{"formula": "ZrReS4", "case": "ultrathin sheet", "xc": "PBEsol", "DOS near E_F (about ±0.4 eV) [states/eV per atom]": 0.467}
{"formula": "Ga6PAs5", "sg": "C2", "xc": "HSE12", "calculated E_g (direct) [eV]": 1.793, "hole effective mass (harmonic mean over directions) [m_0]": 0.160}
{"formula": "Sc6O3N2", "sg": "#12", "xc": "PBEsol", "bulk elastic modulus [GPa]": 168}
{"formula": "Pd4In3Al", "sg": "#123", "case": "(110)-oriented surface, 6.6 Å slab", "xc": "HSE06", "DOS near E_F (about ±0.2 eV) [states/eV per atom]": 0.434}
{"formula": "CaPt2B2C", "sg": "#139", "case": "neutral carbon-on-boron antisite (C_B), 30-atom simulation cell, with respect to the elemental phases", "xc": "HSE06", "remark": "doubtful: it includes the strain energy of another functional's geometry", "formation enthalpy [eV]": 2.22}
{"formula": "wakefieldite (yttrium orthovanadate)", "xc": "HSE06", "calculated width of the largest electronic gap close to E_F [eV]": 4.476, "calculated E_gap (HOMO-LUMO) [eV]": 4.476, "experiment": "band gap = 3.5 eV"}
{"formula": "Zr3PdCu2Al3", "sg": "P-62m", "case": "Ag substituting for Cu, 1 in 12", "xc": "PBEsol", "DOS near E_F (about ±0.4 eV) [states/eV per atom]": 0.568}
{"formula": "MoVS3Te", "sg": "#187", "case": "neutral sulfur-on-tellurium antisite (S_Te), 36-atom host supercell", "xc": "LDA", "DOS near E_F (about ±0.4 eV) [states/eV per atom]": 0.455, "spin polarization near the Fermi level [%]": -9.90, "total magnetization of the cell [μB]": 2.933, "highest spin moment of any atom [μB]": 0.610}
{"formula": "silver(I) sulfide", "sg": "#19", "case": "(001)-oriented surface, 10.6 Å slab", "xc": "r2SCAN+D4", "ionisation energy [eV]": 5.54}
{"formula": "BaCa2LaCu", "sg": "#123", "case": "neutral argon in an interstitial position (Ar_i), 30-atom host supercell", "xc": "HISS", "DOS near E_F (about ±0.4 eV) [states/eV per atom]": 0.859}
{"formula": "Ge10SiC", "sg": "#8", "case": "neutral native germanium interstitial (Ge_i), 36-atom simulation cell, with respect to the elemental phases", "xc": "r2SCAN+SOC", "remark": "doubtful: it includes the strain energy of another functional's geometry", "formation enthalpy [eV]": 1.03}
{"formula": "Co3PtNi2", "case": "(100) film, about 11 Å thick (on the ordered crystal's own axes), with Fe for the outermost Ni", "xc": "PBEsol", "mean distance to the closest neighbouring atom [Å]": 2.410, "thickness t measured between outermost atomic centres [Å]": 9.848, "minimum distance d_min from a substitution site to any atom in the rest of the slab [Å]": 2.342}
{"formula": "W2MoVS8", "sg": "Imm2", "case": "P substituting for S (site 3 of 4), 1 in 16", "xc": "r2SCAN+D3(BJ)", "DOS near E_F (about ±0.4 eV) [states/eV per atom]": 0.390}
{"formula": "GeRhTe3", "sg": "R-3", "case": "sheet, 3 layers", "xc": "r2SCAN+D3(BJ)", "electron affinity [eV]": 4.50}
{"formula": "LiTlCl4", "sg": "C2/m", "case": "sheet, 1 layer", "xc": "MACE-MPA-0+D3(BJ) (machine-learned potential)", "formation energy from the elements [eV per atom]": -1.23}
{"formula": "HfAsP", "sg": "#129", "case": "vanadium substitutional on hafnium, 1-in-8 replacement", "xc": "r2SCAN+SOC", "DOS near E_F (about ±0.4 eV) [states/eV per atom]": 0.306}
{"formula": "phi-Mn3Al10", "case": "arsenic substitutional on aluminum (As_Al) (12-fold site), 1-in-20 replacement", "xc": "PBEsol", "ΔE_sub [eV]": 0.19}
{"formula": "Nb2Ni", "sg": "#140", "xc": "PBEsol", "lowest optical phonon frequency at Γ (imaginary shown as negative) [cm-1]": 94.35}
{"formula": "germanium diselenide", "sg": "#43", "case": "scandium substitutional on germanium (Sc_Ge) (site 1 of 2), 1-in-12 replacement", "xc": "DD-RSH-CAM", "remark": "doubtful", "total magnetization of the cell [μB]": 1}
{"formula": "La3ZnN", "sg": "R-3c", "case": "F substituting for N, 1 in 6", "xc": "HSEsol", "DOS near E_F (about ±0.4 eV) [states/eV per atom]": 0.496}
{"formula": "TaNb4Se2S2", "sg": "#12", "xc": "r2SCAN", "lattice parameter a [Å]": 13.74, "cell parameter along the b axis [Å]": 3.379, "c lattice constant [Å]": 9.557}
{"formula": "Mg2Au9", "sg": "#12", "case": "(001)-oriented surface, 12.4 Å slab", "xc": "r2SCAN", "surface formation energy [J m-2]": 1.12}
{"formula": "Fe4CoPd2Cu", "sg": "#123", "xc": "r2SCAN", "DOS near E_F (about ±0.4 eV) [states/eV per atom]": 0.782, "spin polarization near the Fermi level [%]": -66.31, "highest spin moment of any atom [μB]": 2.984}
{"formula": "SnPb2O4", "sg": "#1", "xc": "rev-vdW-DF2", "mean atomic volume [Å^3/atom]": 18.2}